[optB86b-vdW] Pb2Zr3O8 [C2/m]: calculated E_gap = 3.18 eV
[HSE06+D3(BJ)] TaWSSe3 [P-3m1], at 8 GPa: elastic tensor component C33 = 202.4 GPa, elastic tensor component C44 = 39.22 GPa, νH = 0.262